First-principles data

Formula  Case  Theory  Remark  Result
bare W(110)  reaction CF3COOH → C2OF3* + O* + H* (in which further bonds part too), 1.13 nm² cell  rev-vdW-DF2//r2SCAN+rVV10  not checked against measurements; other bonds change too  energy change from isolated reactants to adsorbed products, surface annealed -4.83 eV
bare Mo(110)  reaction [C4H9S]* + HfCl4 → Cl* + [C4H9S]HfCl3 at a full inhibitor layer of butanethiol (bound by BuSH → C4H9S* + ½ H2; 5.9 per nm²), 1.54 nm² cell  r2SCAN+rVV10  not checked against measurements  reaction energy from the separated reactants to the separated products 2.48 eV
surface reaction AlH(CH$_{3}$)$_{2}$* + TiCl$_{4}$* → AlH(CH$_{3}$)$_{2}$Cl* + TiCl$_{3}$* on the Al-terminated γ-TiAl(110) surface  -  r2SCAN+rVV10//rev-vdW-DF2  this method puts whole depositions too far uphill; a bond is so stretched that an adsorbate may be little more than its pieces; the energy of spin polarization is rev-vdW-DF2's; the slab's lower magnetic state isn't used  energy change of the surface reaction, each species adsorbed on its own 0.33 eV
a-SiO$_{2}$ (4.1 OH/nm²)  reaction [C2F3O2]* + HfCl4 → Cl* + [C2F3O2]HfCl3 at a full inhibitor layer of CF3COOH (bound by CF3COOH + OH* → C2O2F3* + H2O; 3.4 per nm²), slab cell with a surface area of 1.45 nm²  HSE06-D3(BJ)//r2SCAN+rVV10  not checked against measurements; one patch of a glass that a learned potential made; the slab has a lower form  adsorbed-product state energy with respect to the isolated reactants -0.34 eV; reaction energy from the separated reactants to the separated products 0.20 eV
Si$_{28}$B$_{6}$P$_{4}$O$_{75}$ glass (a borophosphosilicate with Si, B and P in the atomic proportions 14:3:2)  reaction P=O + HF → P(F)-OH of one molecule with one P=O bond, at a representative 1.45 Å P=O bond, attack at the P of the PO₄ unit with bonds of 1.45, 1.54, 1.57 and 1.60 Å, double-bond O linked to 1 P  rev-vdW-DF2 on r2SCAN+rVV10 geometries  the same calculation in r2SCAN+rVV10 missed its lab check on reaction energies; the glass is a bond-switching model  overall reaction energy from the free gas molecule and guest-free glass to the product (negative if downhill) -0.06 eV
Ru(10$\bar{1}$1) surface reaction C2(ad) → 2 C(ad)  -  RPBE//rev-vdW-DF2  not checked against measurements  energy change of the surface reaction, each species adsorbed on its own -1.48 eV
the reaction Ti(CH3)Cl* → Ti(CH3)* + Cl* on Al-terminated Al3Ti(110)  -  RPBE//rev-vdW-DF2  this method puts whole depositions too far uphill  energy change of the surface reaction, each species adsorbed on its own 0.80 eV
CH$_{2}$OH* → HCHO* + H* on C49 TiSi$_{2}$(021) (Si-terminated, a < c < b setting)  -  r2SCAN+rVV10//rev-vdW-DF2  not checked against measurements; the surface itself rearranges  energy change of the surface reaction, each species adsorbed on its own -0.49 eV